DFT results

At the MACE-MPA-0+D3(BJ) (machine-learned potential) level, neutral V$_{Hg}$ in orthorhombic cadmium mercury zinc selenide (Cd$_2$HgZnSe$_4$) (Amm2, orthorhombic) (32-atom cell, from the pure elements) shows a formation energy of 1.09 eV.